DFT results

Within vdW-DF-cx, ZrTiAs2Se2 (C2/m) is found to have an average DOS within approximately ±0.4 eV of the Fermi level of 0.225 states/eV per atom.
Hf5MoC4N2 (C2/m) was studied in BEEF-vdW, where its average DOS within approximately ±0.4 eV of the Fermi level equals 0.263 states/eV per atom.
Within DFT-HSE06, Co3PtSe4S4 (C2/m) is found to have an average DOS within approximately ±0.4 eV of the Fermi level of 0.336 states/eV per atom.
ZrAuPb (Pnma) was studied in DFT-PBEsol, where its average DOS within approximately ±0.4 eV of the Fermi level equals 0.520 states/eV per atom.
Zr6C2O (P42/mnm) was studied in DFT-HSE06, where its average DOS within approximately ±0.4 eV of the Fermi level equals 0.416 states/eV per atom.
Within DFT-PBEsol, Ti5Mo3C2N2 (C2) is found to have an average DOS within approximately ±0.4 eV of the Fermi level of 0.648 states/eV per atom.
BaFePtO6 (P-31c) was studied in DFT-r2SCAN, where its average DOS within approximately ±0.4 eV of the Fermi level equals 0.421 states/eV per atom, its DOS spin polarization near EF equals 45.45 % and its maximum local spin moment equals 2.368 μ_B.
Ni8CuAu3 (P-6m2) was studied in optPBE-vdW, where its average DOS within approximately ±0.4 eV of the Fermi level equals 1.800 states/eV per atom, its DOS spin polarization near EF equals -44.26 % and its maximum local spin moment equals 0.460 μ_B.
Within DFT-r2SCAN, V2Pt2S6TeSe (Cm) is found to have an average DOS within approximately ±0.4 eV of the Fermi level of 0.265 states/eV per atom, a DOS spin polarization near EF of 55.00 % and a maximum local spin moment of 1.233 μ_B.
AgAuGa2Te8 (P-1) was studied in DFT (LDA), where its average DOS within approximately ±0.4 eV of the Fermi level equals 0.512 states/eV per atom.
Within N12, SrLaZn2Si2 (Pmma) is found to have an average DOS within approximately ±0.4 eV of the Fermi level of 0.534 states/eV per atom.
Fe2BC (P-6m2) (using the Ru2BC cell parameters) was studied in DFT-r2SCAN, where its average DOS within approximately ±0.4 eV of the Fermi level equals 0.584 states/eV per atom, its DOS spin polarization near EF equals -39.54 % and its maximum local spin moment equals 2.442 μ_B.
Within DFT-r2SCAN, Pd2GaS3 (Cm) is found to have an average DOS within approximately ±0.4 eV of the Fermi level of 0.301 states/eV per atom.
Within r2SCAN-L, Ca2SiTe4 (P2/m) is found to have an average DOS within approximately ±0.4 eV of the Fermi level of 0.483 states/eV per atom.
Within DFT-PBEsol, AgBiSb2Te4 (Cmmm) is found to have an average DOS within approximately ±0.4 eV of the Fermi level of 0.436 states/eV per atom.
AuCu3-type ScPd3 was studied in r2SCAN+SOC, where its average DOS within approximately ±0.4 eV of the Fermi level equals 0.642 states/eV per atom.